{"formula": "arsenic adatom on a free-standing trigonal-prismatic (2H) MoS₂ monolayer", "xc": "HSE", "remark": "a charge is only barely stable", "most stable charge with Fermi level in mid gap [e]": 0.00, "highest stable charge [e]": 1, "lowest stable charge [e]": -1}
{"formula": "F on S's site in free-standing monolayer SnS (puckered)", "xc": "HSE", "most stable charge with Fermi level in mid gap [e]": 1, "highest stable charge [e]": 1, "lowest stable charge [e]": -1}
{"formula": "an adatom of In on free-standing monolayer GaS", "xc": "r2SCAN+rVV10", "most stable charge with Fermi level in mid gap [e]": 1}
{"formula": "V_Sn center (V = vanadium) in free-standing monolayer SnS₂ (1T polytype)", "xc": "rev-vdW-DF2", "most stable charge with Fermi level in mid gap [e]": 0.00}
{"formula": "S_Se–V_Se complex with both defects in the same Se plane of free-standing monolayer 2H-WSe₂", "xc": "dielectric-dependent range-separated hybrid r2SCAN", "most stable charge with Fermi level in mid gap [e]": 0.00, "highest stable charge [e]": 0.00, "lowest stable charge [e]": -1}
{"formula": "substitutional Se on the S site in a freestanding pentagonal PdS₂ monolayer", "xc": "r2SCAN+rVV10", "most stable charge with Fermi level in mid gap [e]": 0.00}
{"formula": "Y adsorbed on free-standing monolayer 1T-PtSe₂", "xc": "r2SCAN+rVV10", "most stable charge with Fermi level in mid gap [e]": 0.00}
{"formula": "Ru substitution at W paired with a neighbouring H adatom, free-standing 2D 2H-WS₂", "xc": "rev-vdW-DF2", "most stable charge with Fermi level in mid gap [e]": 0.00}
{"formula": "Sn on B's site beside O on N's site in free-standing monolayer h-BN", "xc": "HSE", "most stable charge with Fermi level in mid gap [e]": 0.00, "highest stable charge [e]": 0.00, "lowest stable charge [e]": -1}